Computed values

Formula & Space group & Case & Functional & Remark & Result \\
\hline
NaTmS$_{2}$ & R-3m, no. 166 & hole-type charge carriers & HSE06 & - & Seebeck coefficient (1e+18 cm⁻³ doping, 900 K) 748 μV K⁻¹; Seebeck coefficient (1e+19 cm⁻³ doping, 900 K) 550 μV K⁻¹; Seebeck coefficient (1e+20 cm⁻³ doping, 900 K) 354 μV K⁻¹; Seebeck coefficient (1e+21 cm⁻³ doping, 900 K) 174 μV K⁻¹ \\
BeAl$_{2}$SiN$_{4}$ & I-42m, no. 121 & negative charge carriers (e⁻) & r2SCAN + spin-orbit coupling & - & Seebeck coefficient (1e+18 cm⁻³ doping, 900 K) -561 μV K⁻¹; Seebeck coefficient (1e+19 cm⁻³ doping, 900 K) -367 μV K⁻¹; Seebeck coefficient (1e+20 cm⁻³ doping, 900 K) -197 μV K⁻¹ \\
Ag$_{2}$InBS$_{4}$ & I-4, no. 82 & negative charge carriers (e⁻) & r2SCAN + spin-orbit coupling & - & Seebeck coefficient (1e+18 cm⁻³ doping, 900 K) -439 μV K⁻¹; Seebeck coefficient (1e+19 cm⁻³ doping, 900 K) -247 μV K⁻¹; Seebeck coefficient (1e+20 cm⁻³ doping, 900 K) -95 μV K⁻¹ \\
Ba2Ge5N8 & Pmn21 & holes & HSE06 + spin-orbit coupling & - & Seebeck coefficient (1e+18 cm⁻³ doping, 900 K) 762 μV K⁻¹; Seebeck coefficient (1e+19 cm⁻³ doping, 900 K) 563 μV K⁻¹; Seebeck coefficient (1e+20 cm⁻³ doping, 900 K) 365 μV K⁻¹; Seebeck coefficient (1e+21 cm⁻³ doping, 900 K) 164 μV K⁻¹ \\
Ti2NiRuSb2 & I-42d & electrons & HSE06 + spin-orbit coupling & - & Seebeck coefficient (1e+18 cm⁻³ doping, 900 K) -116 μV K⁻¹; Seebeck coefficient (1e+19 cm⁻³ doping, 900 K) -434 μV K⁻¹; Seebeck coefficient (1e+20 cm⁻³ doping, 900 K) -294 μV K⁻¹; Seebeck coefficient (1e+21 cm⁻³ doping, 900 K) -122 μV K⁻¹ \\
HfSnO4 & Cmmm & electrons & r2SCAN + spin-orbit coupling & - & Seebeck coefficient (1e+18 cm⁻³ doping, 900 K) -510 μV K⁻¹; Seebeck coefficient (1e+19 cm⁻³ doping, 900 K) -314 μV K⁻¹; Seebeck coefficient (1e+20 cm⁻³ doping, 900 K) -138 μV K⁻¹ \\
LBO (lithium triborate) & - & hole-type charge carriers & r2SCAN + spin-orbit coupling & The holes are so heavy that they may hop rather than move in bands, which the calculation assumes & Seebeck coefficient (1e+18 cm⁻³ doping, 900 K) 802 μV K⁻¹; Seebeck coefficient (1e+19 cm⁻³ doping, 900 K) 603 μV K⁻¹; Seebeck coefficient (1e+20 cm⁻³ doping, 900 K) 405 μV K⁻¹; Seebeck coefficient (1e+21 cm⁻³ doping, 900 K) 206 μV K⁻¹ \\
Bi(HSeO$_{3}$)(SeO$_{3}$) & Cc, no. 9 & negative charge carriers (e⁻) & HSE06 + spin-orbit coupling & - & Seebeck coefficient (1e+18 cm⁻³ doping, 900 K) -713 μV K⁻¹; Seebeck coefficient (1e+19 cm⁻³ doping, 900 K) -514 μV K⁻¹; Seebeck coefficient (1e+20 cm⁻³ doping, 900 K) -316 μV K⁻¹; Seebeck coefficient (1e+21 cm⁻³ doping, 900 K) -118 μV K⁻¹ \\